strontium hydride bromide [P4/nmm, #129], Te atom occupying a Br lattice site, sublattice concentration 1/16 by r²SCAN → calculated largest spacing between adjacent energy levels near the Fermi level 2.945 eV, calculated gap between the highest occupied and lowest unoccupied levels 0.738 eV
K2TaNbO6 [P4/mmm], neutral O interstitial, 30-atom cell by PBE → calculated largest spacing between adjacent energy levels near the Fermi level 0.353 eV, calculated gap between the highest occupied and lowest unoccupied levels 0.353 eV; vs measured: undoped KTa0.5Nb0.5O3 (alloy): band gap = 3.6 eV
Sn2S3Se [Imm2], Te substituting for Se, 1 in 4 by HSE06@PBE → calculated largest spacing between adjacent energy levels near the Fermi level 0.807 eV, calculated gap between the highest occupied and lowest unoccupied levels 0.807 eV
CaK$_{2}$C$_{2}$O$_{6}$ [C2/m, #12] by HSE06@PBE → calculated largest spacing between adjacent energy levels near the Fermi level 6.540 eV, calculated gap between the highest occupied and lowest unoccupied levels 6.540 eV